## TiTa4Co5 in P4/mmm
PBEsol results
density of states within about 0.2 eV of the Fermi energy: 0.961 states/eV per atom

## Ti5Rh3 in Im-3m
mBEEF results
density of states within about 0.2 eV of the Fermi energy: 1.131 states/eV per atom

## CuGeNS in R3m
SCAN results
density of states within about 0.2 eV of the Fermi energy: 0.168 states/eV per atom
average vF: 3.246 10⁵ m/s

## TiTa2S2Se4 in P3m1
vdW-DF3-opt1 results
density of states within about 0.2 eV of the Fermi energy: 0.757 states/eV per atom

## CoNiCuAl2 in P3m1
HSE06 results
density of states within about 0.2 eV of the Fermi energy: 0.355 states/eV per atom

## Sc2InS in R3m, under +1.12% shear between [0001] and [1-100]
r2SCAN results
density of states within about 0.2 eV of the Fermi energy: 0.513 states/eV per atom
average vF: 3.800 10⁵ m/s
strain energy Es: 0.441 meV atom⁻¹
shear component of the stress tensor: 0.603 GPa

## Ti2NiZn5 in I4/mmm, +1% biaxial strain in the (110) plane, other dimensions held
HSE06 results
density of states within about 0.2 eV of the Fermi energy: 0.485 states/eV per atom
strain energy Es: 2.108 meV atom⁻¹
mean in-plane stress (negative in compression): 2.323 GPa

## Ti3Sn in Pm-3m, +1.12% shear strain between [110] and [001]
AM05 results
density of states within about 0.2 eV of the Fermi energy: 1.491 states/eV per atom
strain energy Es: 0.642 meV atom⁻¹
shear component of the stress tensor: 1.056 GPa

## Sn2Pb5Si in Pmm2
r2SCAN+rVV10 results
density of states within about 0.2 eV of the Fermi energy: 0.205 states/eV per atom

## Al5N3PSb in R3m, with the lattice vectors of Al5N3PAs
HSE06 results
density of states within about 0.2 eV of the Fermi energy: 0.124 states/eV per atom

## Ti2Cu3Ag3 in Pmm2, (001) plane strained biaxially by +2.4%, remaining dimensions unchanged
r2SCAN results
density of states within about 0.2 eV of the Fermi energy: 0.710 states/eV per atom
strain energy Es: 14.40 meV atom⁻¹
mean in-plane stress (negative in compression): 6.299 GPa

## Zr3IrCoNiAl3 in P-6, +3.6% biaxial strain in the (0001) plane
r2SCAN results
density of states within about 0.2 eV of the Fermi energy: 0.471 states/eV per atom
mean in-plane stress (negative in compression): 3.825 GPa

## body-centered cubic Nb
PBEsol results
density of states within about 0.2 eV of the Fermi energy: 1.520 states/eV per atom
average vF: 5.637 10⁵ m/s

## Sc4AgGa2In in R-3m, at 16 GPa
PBEsol results
density of states within about 0.2 eV of the Fermi energy: 0.857 states/eV per atom

## La2Rh4FeBi3 in P-4m2
r2SCAN results
remark: not the ground state
density of states within about 0.2 eV of the Fermi energy: 0.625 states/eV per atom
DOS spin polarization near EF: -33.24 %
G_VRH: 23.57 GPa
VRH Young's modulus: 65.91 GPa
elastic tensor component C11: 144.8 GPa
elastic tensor component C12: 63.64 GPa

## Ru3Ir2Ni2 in R-3m
r2SCAN results
density of states within about 0.2 eV of the Fermi energy: 1.209 states/eV per atom

## Sr2CaGa2As4 in C2/m, biaxially strained by -3.6% in the (001) plane
PBEsol results
density of states within about 0.2 eV of the Fermi energy: 0.066 states/eV per atom
strain energy Es: 18.77 meV atom⁻¹
mean in-plane stress (negative in compression): -3.542 GPa

## Pd2Se3 in R-3, with the lattice vectors of Pd2Te3
PBEsol results
density of states within about 0.2 eV of the Fermi energy: 0.521 states/eV per atom

## MnFeCo2Ni4 in Pmm2, biaxially strained by -1.5% in the (001) plane
r2SCAN results
density of states within about 0.2 eV of the Fermi energy: 0.579 states/eV per atom
DOS spin polarization near EF: -50.00 %
largest atomic spin magnetic moment: 3.600 Bohr magnetons
strain energy Es: 1.183 meV atom⁻¹
mean in-plane stress (negative in compression): -2.443 GPa

## Ag5Mg3 in C2/m
HSE06 results
density of states within about 0.2 eV of the Fermi energy: 0.250 states/eV per atom

## NpIr2Si2 in P4/nmm
r2SCAN results
remark: not the ground state
density of states within about 0.2 eV of the Fermi energy: 0.768 states/eV per atom
DOS spin polarization near EF: 43.77 %
largest atomic spin magnetic moment: 3.473 Bohr magnetons

## CsRbNbCl4Br2 in I-4m2, +3% axial strain in the [001] direction
r2SCAN results
density of states within about 0.2 eV of the Fermi energy: 1.208 states/eV per atom
strain energy Es: 0.962 meV atom⁻¹
applied uniaxial stress (σ > 0 for tension): 0.397 GPa

## Ta4MoIr3 in I4/mmm, with the lattice vectors of Zr4MoIr3
r2SCAN results
remark: doubtful: a control may not isolate what it is meant to, or may not be quite as described
density of states within about 0.2 eV of the Fermi energy: 1.097 states/eV per atom

## Mn2SnGe in I4mm, biaxially strained by +3% in the (001) plane
r2SCAN+SOC results
density of states within about 0.2 eV of the Fermi energy: 0.810 states/eV per atom
average vF: 1.350 10⁵ m/s
strain energy Es: 20.84 meV atom⁻¹
mean in-plane stress (negative in compression): 6.992 GPa